DFT results

According to TASK, KVBr6 (F-43m, cubic) (remark: doubtful) has a m_e* of 2.25 m_0.

According to SOGGA11, ordered Hg0.75Mg0.25S (Amm2, orthorhombic) has a mean atomic volume of 27.5 Å3/atom.

According to PBEsol+DMFT, ruthenium has a maximum PM-phase persistent d-shell moment of 0.057 Bohr magnetons, an instantaneous d-shell moment (maximum over sites) of 1.585 Bohr magnetons and a QP mass enhancement of 1.179.

According to DFT-r2SCAN, LaZrAgN (Cmcm, orthorhombic) has a mean density of states in a window of roughly ±0.2 eV centred on E_F of 0.532 states/eV per atom.

According to DFT-r2SCAN, AgInSn (P4mm, tetragonal) (at p = 4 GPa) has a mean atomic volume of 21.7 Å3/atom.

At the WC level, VIr2Co (Pmmn, orthorhombic) shows a mean density of states in a window of roughly ±0.2 eV centred on E_F of 0.832 states/eV per atom.

According to DFT-r2SCAN, La3Ru2Sn3 (C2/m, monoclinic) has a θ_D from the mean sound velocity of 234.2 K.

At the DFT-PBEsol level, Sn2CrTe2F2 (P-4m2) (+3% biaxial strain in the (001) plane) (remark: not the ground state) shows a net magnetic moment μ of 0.00 μB/atom.

According to DFT-HSE06, Sc5Ru4In (P4/mmm, tetragonal) has a compression modulus of 123 GPa.

At the GW (G₀W₀@r²SCAN) level, ordered Cd0.5Zn0.5Se0.75Te0.25 (C2, monoclinic) (biaxially strained by -1% in the (001) plane) shows a computed minimum vertical band gap of 1.764 eV.

At the DFT-r2SCAN level, SrZrO3 (Cmcm) (at 7.5 GPa) shows a computed E_gap of 4.21 eV.

According to DFT-PBEsol, SrCa4Ag5 (P4/mmm) (-0.5% biaxial strain in the (001) plane) has a mean density of states in a window of roughly ±0.2 eV centred on E_F of 0.692 states/eV per atom, an elastic strain energy of 0.336 meV per atom and a mean biaxial stress (tension positive) of -0.388 GPa.

According to HSE12s, Ba3SrZn3H14 (P31m) has a computed minimum vertical band gap of 2.864 eV.

According to LAK, NbSn2Se6 (C2/m) (at 1.5 GPa) has a mean density of states in a window of roughly ±0.2 eV centred on E_F of 0.191 states/eV per atom.

According to DFT-HSE06, AuFeClBr3 (P1) has a net magnetic moment μ of 0.00 μB/atom.

At the PET-OMAD-S (machine-learned potential) level, Y2Sc3GaN6 (Pm) shows a compression modulus of 182 GPa.